DFT results

PBEsol on HSE06 geometries predicts that carbon-site sulfur in 4H-SiC (4H polytype, charge +1, spin 1/2, on the hexagonal site of C, about Cs symmetry, nucleus: C with 4 Si at 1.88 to 1.89 Å, 3.56 Å from the atom with the most spin, mean of 2 alike) has an isotropic HFCC for ¹³C of 27.3 MHz, a dipolar ¹³C hyperfine coupling constant T (A∥ = a_iso + 2T) of 0.14 MHz and a Voronoi spin population of the atom of 0.005 electrons. r2SCAN on HSE06 geometries predicts that a substitutional silver dopant in cubic diamond (C) (charge -1, spin 1, about C3v symmetry, nucleus: C with 3 C at 1.47 to 1.50 Å and 1 Ag at 1.90 Å, 1.9 Å from the atom with the most spin, mean of 3 alike) (remark: in a test radical the isotropic part was over 25% off the all-electron value) has an isotropic HFCC for ¹³C of 36.8 MHz and a dipolar ¹³C hyperfine coupling constant T (A∥ = a_iso + 2T) of 22.7 MHz.